Calculated properties

1. SiO₂ (space group I4₁/amd): r2SCAN meta-GGA formation energy -2.8 eV per atom; vs experimental value: SiO2 (low quartz (α-quartz), P3121): formation enthalpy -910.9 kJ/mol, or -3.147 eV/atom (298 K)
2. Co₂NbMoS₆ (space group P3m1): r2SCAN+rVV10 formation energy -0.9 eV per atom
3. Mg6As (space group Pm): r2SCAN meta-GGA formation energy -0.2 eV per atom
4. Cs₅PtAu₃ (space group P6₃/mmc): r2SCAN meta-GGA formation energy -0.3 eV per atom